Computed values

## Li4Zn4P3N (P-43m)
GGA-PBEsol results
remark: doubtful: the cell and its end members may not have kept one structure
ΔE_mix vs. F4̄3m LiZnP and F4̄3m LiZnN: 66.81 meV/atom